Calculated properties

[HSE06 + one-dimensional multiphonon theory] m-hafnium dioxide, complex of a hafnium vacancy and an interstitial hydrogen atom, net spin 0 μB at charge +1 and 1 μB at charge 0, in a metastable form at charge 0 (remark: a lower electronic state was found; the carrier changes its orbital on the way; one vibration describes it poorly; the host also self-traps holes; near or past the s-wave limit, so it only shows fast capture; such values missed their lab check badly, and real capture can be far faster): hole-capture cross section of the 0 charge state at 450 K, direct multiphonon process = 5.5e-15 cm²